Calculations on a surface Ti atom (bonded to 5 O, and to Cl of the adsorbate; 0.8 Å below the adsorbate-free surface's top heavy atom; one of 2 alike) beside intact adsorbed SiH2Cl2 on bare anatase TiO2(101) (coverage 0.86 per nm²) with r2SCAN+rVV10 (remark: at best metastable, as a reacted form is lower) yield a shortest bond length Ti-O of 1.79 Å, a longest bond length Ti-O of 2.03 Å and a bond length Ti-Cl (to the adsorbate) of 2.95 Å.
With rev-vdW-DF2, we obtain for the reaction CH3OH* → CH2OH* + H* on Rh(111) precovered with 3.0 PF3 per nm² (1.01 nm² cell) (remark: this method missed its lab check on clean surfaces' barriers; any barrier to entering the layer is left out) an energy of the transition state relative to the gas-phase reactant of -0.11 eV.
Calculations on a substitutional Ru impurity at the Ge site (Ru<sub>Ge</sub>) in hexagonal germanium dioxide with HSE06 yield a classical barrier to nonradiative capture (electron capture at charge +1) of 0.88 eV and an emission peak if radiative (electron capture at charge +1) of 1.87 eV.
Calculations on N<sub>2</sub>H<sub>4</sub>* → 2 NH<sub>2</sub>* on F-precovered Ir(111) (7.8 F/nm²) (periodic surface cell of 1.03 square nanometres) with rev-vdW-DF2 (remark: this method missed its lab check on clean surfaces' barriers) yield an activation barrier from the adsorbed reactant of 0.78 eV, a reverse activation barrier from the separately adsorbed products of 0.90 eV and an energy of the transition state less that on the clean surface, both relative to the gas of -1.61 eV.
Calculations on a substitutional Ga impurity at the Sb site (Ga<sub>Sb</sub>) in BiSbTe<sub>3</sub> (P2/m) (chemically ordered alloy) with r2SCAN+rVV10 with HSE06 band edges (remark: an unsure finite-size correction; a charge may not be stable; a lower state may be missing; spin-orbit coupling matters here, and is left out; this method missed its lab check) yield a transition level above valence band (0/-2) of 0.40 eV and a transition level below conduction band (0/-2) of 0.20 eV.
With rev-vdW-DF2, we obtain for the reaction Ti(N(CH3)2)Cp(NH)* + H* → TiCp(NH)* + HN(CH3)2* on N/Ti-terminated TiN(100) (remark: this method missed its lab check; the saddle is only one stage's, and another may be higher; DFT didn't follow the whole path) an activation barrier from the separately adsorbed reactants of 1.44 eV.
With HSE06 ΔSCF on r2SCAN+rVV10 geometries, we obtain for a C atom (in a molecule with no bond to the surface; bonded to 2 H, C and P) of intact adsorbed BuPO3H2 on low-cristobalite SiO<sub>2</sub> (101) facet carrying trimethylsilyloxy groups at 2.4/nm² and OH at 2.4/nm² (θ = 0.61 nm⁻²) (remark: not checked against measurements; one of several forms of this termination) a core-level C 1s binding-energy shift (relative to C bonded to 2 H, C and P in gaseous BuPO3H2) of -0.89 eV.
Calculations on an O atom (bonded to 3 Ga; 3.61 Å from the defect) at interstitial H (charge -1; as H on metal; nearest metals Zn at 1.6 Å, Zn at 2.0 Å, Zn at 3.2 Å, Ga at 3.2 Å and Zn at 3.5 Å) in amorphous Ga-Zn mixed oxide with a molar Ga-to-Zn ratio of 1:1 with r2SCAN (remark: such values missed their lab check; a learned potential made the glass; usually not the lowest form at this charge) yield a quadrupole coupling C_Q of ¹⁷O of 5.65 MHz and a field-gradient asymmetry η of 0.46.
With r2SCAN+rVV10//rev-vdW-DF2, we obtain for the reaction Zr(cyclo[CCHCHCHCH])(N(CH3)2)3* → Zr(N(CH3)2)3* + cyclo[CCHCHCHCH]* on Al-terminated D023-ZrAl3(110) (remark: this method puts whole depositions too far uphill) a reaction energy (each species adsorbed separately) of 0.10 eV.
Calculations on a W atom (in F5W; bonded to 5 F, and to 2 O of the surface) of reacted WF6 (split into F5W (on Al and O) and F (on Al)) on bare amorphous Al2O3 (coverage 0.90 per nm²) with PBEsol ΔSCF on r2SCAN+rVV10 geometries (remark: not checked against measurements; one small patch, and a learned potential made the glass; other products may be lower; less sure, as electrons probably drifted into a level that the hole pulls down; less sure for a transition metal in a compound) yield a core-level W 4f7/2 binding-energy shift (relative to W bonded to 6 F in gaseous WF6) of -2.64 eV.
With HSE06, we obtain for a substitutional Hf impurity at the Si site complexed with an O interstitial (Hf<sub>Si</sub>–O<sub>i</sub>) in β-silicon nitride (P6<sub>3</sub>/m) (charge -1, spin 1/2, about C1 symmetry, nucleus: O with 1 Si at 1.79 Å, 1 Hf at 2.04 Å and 1 N at 2.06 Å, part of the defect and with the most spin) (remark: this charge is never the stable one) a net p spin on the atom (in its PAW sphere) of 0.420 electrons.
Calculations on the band of the Ge-B stretch of BH2 bonded to Ge (one mode per cell) at the reacting site after the step BH3(g) → BH2* + H* (at two bonded surface atoms (bare Ge and bare Ge)) on Si(110) slab with H atoms on the remaining surface sites (slab model with a cell area of 1.3 nm²) with r2SCAN+rVV10 (remark: the product may have lower forms) yield a harmonic wavenumber of 581 cm-1 and a harmonic wavenumber with D in place of H of 538 cm-1.
With HSE06, we obtain for a substitutional Ru impurity at the Zn site (Ru<sub>Zn</sub>) in zincite (zinc oxide) (remark: a charge may not be stable) a highest stable charge of 3 e.
With RPBE//rev-vdW-DF2, we obtain for Al(CH3)3 adsorbed on Al/Sc-terminated Al3Sc(111) precovered with 2.5 Me-amd per nm² (2.03 nm² cell, Me-amd: N,N'-dimethylacetamidinate) (remark: the same calculation in rev-vdW-DF2 missed its lab check on clean surfaces; the layer rearranges into a higher form than its reference, and a lower one may exist; the clean surface's cell may differ in width) a change in adsorption energy from the clean surface (positive if weaker) of 0.60 eV.
With PBEsol, we obtain for a lone molybdenum adatom on a pseudomorphic Ru monolayer film on Pt(111) (remark: the added element's arrangement is assumed) an energy change on exchange with a surface atom of -0.524 eV.
With HSE06 on r2SCAN geometries, we obtain for P-doped In<sub>2</sub>O<sub>3</sub> (Ia-3, 9.5×10²⁰ cm⁻³, 3.12% of In sites substituted) (neutral dopants periodically arranged on sites of symmetry 2 with 6-fold oxygen coordination, undoped lattice constants from r2SCAN, SOC omitted) (remark: not checked against measurements) a number of free electrons per dopant of 2 and a calculated band gap of the undoped host of 2.587 eV.
Calculations on the reaction Co(iPr-dad)2* → Co(CH3CH(CH3)NCHCNCH(CH3)CH3)(iPr-dad)* + H* on Co/Si-terminated CoSi(100) precovered with 3.8 I per nm² (1.56 nm² cell, iPr-dad: 1,4-diisopropyl-1,4-diazabutadiene) with harmonic transition-state theory on optB88-vdW//rev-vdW-DF2 (remark: the same calculation in rev-vdW-DF2 missed its lab check on clean surfaces' barriers; the search may have missed a lower arrangement of the layer; may be too fast, as any rise to the separated fragments isn't counted) yield a log10 of the forward rate constant in s⁻¹ (200 °C) of 4.8, a log10 of the forward rate constant in s⁻¹ (300 °C) of 6.3 and a log10 of the forward rate constant in s⁻¹ (400 °C) of 7.4.
Calculations on an O atom (neighbours Ga at 1.95 Å (which has 4 O), Ga at 1.95 Å (4 O), In at 2.25 Å (5 O), Zn at 2.32 Å (4 O); 1.58 Å from the defect) at an O vacancy (charge +2; the missing O was bonded to 1 In, 1 Ga and 1 Zn; nearest metals Ga at 1.9 Å, Zn at 2.1 Å, In at 3.0 Å, In at 3.1 Å and In at 3.4 Å) in a-InGaZnO (In:Ga:Zn = 1:2:1) (convolved with a 1 eV broadening function, energies calibrated on the observed peak of ZnO) with r2SCAN with a full core hole (remark: such values missed their lab check; a learned potential made the glass; the structure isn't a minimum in HSE06; includes a lasting rearrangement of the glass) yield an onset of the O K-edge absorption (where the cross-section reaches 0.25 Mb) of 532.04 eV, a centroid of the O K-edge absorption (over 528 to 548 eV) of 538.16 eV, a peak energy of the O K-edge absorption (1st of 3 peaks) of 533.7 eV, a peak energy of the O K-edge absorption (2nd of 3 peaks) of 537.5 eV and a peak energy of the O K-edge absorption (3rd of 3 peaks) of 542.9 eV.
With rev-vdW-DF2, we obtain for an ordered monolayer of the amine C12H27N (R-NH2 → RNH2*, R = dodecyl) on adsorbate-free RuO<sub>2</sub>(110) (grafting density 2.55 molecules/nm², 1 per simulation cell) (remark: r2SCAN+rVV10's magnetism here may be an artefact; without spin, though the layer may be magnetic) a number of gauche bonds in the tails of 0 per cell, a mean number of bonds to the surface of 1 per molecule and a bond length from the molecule's N to the surface's Ru of 2.14 Å.
Calculations on gaseous Mo(CO)4(OH2) (name: aquatetracarbonylmolybdenum) with binary-encounter-Bethe (BEB) theory on G0W0 levels//ωB97X-D3(BJ) (remark: not checked against measurements) yield a peak total electron-impact ionization cross section of 21.8 Å² and an electron energy at the peak of the ionization cross section of 83 eV.
Calculations on TiI4 adsorbed on Al-terminated Al3Ti(110) precovered with 7.1 CH3 per nm² (1.4 nm² cell) with RPBE//rev-vdW-DF2 (remark: the same calculation in rev-vdW-DF2 missed its lab check on clean surfaces; the layer has a lower arrangement that the search missed; the search may have missed a lower arrangement of the layer; the layer is metastable) yield an adsorption energy (negative if bound) of 0.22 eV.
With r2SCAN-D4//ωB97X-D3(BJ), we obtain for the gas-phase protolysis Ir(acac)(CO)2 + (CH3)2NNH2 → Ir(CH3N(CH3)NH)(CO)2 + Hacac (Hacac: acetylacetone (enol), acac: acetylacetonate) (remark: the same calculation in ωB97M-V missed its lab check on activation energies; the saddle lies below the separated products) an activation enthalpy at 298 K (from separated reactants, singlet path) of 52.6 kJ/mol.
Calculations on MeOH adsorbed on GaN(10-10), with one OH on each top Ga and one H on each top N (coverage 1.01 per nm², intact) with rev-vdW-DF2//r2SCAN+rVV10 (remark: not checked against measurements) yield an adsorption energy (negative if bound) of -0.70 eV.
Calculations on P on the Al site at the coincidence interface between Al<sub>3</sub>Sc(111) and Ti-terminated TiN(111) (interfacial solute density of one atom per 0.87 nm², 1:4 surface cells in coincidence at 0°, TiN side strained by -3.4% and -3.4%) with RPBE (remark: the same calculation in r2SCAN missed its lab check; an idealized interface, with no sites tried inside the TiN; the conductor would break within itself first) yield a Rice-Wang change in the work of separation per solute atom (negative if embrittling) (solute on the TiN fracture surface) of -0.65 eV.